Task: estimate the PBE result for Ga2Al2SbAs3 in Cm (+2.25% biaxial strain in the (010) plane).
Answer: strain energy 9.761 meV atom⁻¹ and average in-plane normal stress (+ tensile, − compressive) 2.747 GPa

Task: estimate the PBE result for Al2PAs in P3m1, #156 (-1% strain applied along the [0001] axis).
Answer: strain energy 0.987 meV atom⁻¹ and uniaxial stress (tension positive) -1.411 GPa

Task: estimate the PET-MAD-S 1.6 (machine-learned potential) result for orthorhombic LaInO3 in Pnma (-1% biaxial strain in the (001) plane).
Answer: strain energy 1.940 meV atom⁻¹ and average in-plane normal stress (+ tensile, − compressive) -2.233 GPa

Q: What does PET-OMAD-S (machine-learned potential) give for Ti5V2C2N5 in R3m (-1.5% biaxial strain in the (0001) plane)?
A: The strain energy is 6.520 meV atom⁻¹ and the average in-plane normal stress (+ tensile, − compressive) is -7.608 GPa.